alpha-quartz SiO2, S–Zr defect pair (SO–ZrSi), overall spin moment 0 μB when the defect charge is 0, 1 μB when it is -1; DD-r²SCAN; ΔQ in the one-dimensional configuration coordinate diagram (0/-1): 4.45 amu^½ Å; maximum atomic displacement between charge states 0 and -1: 0.39 Å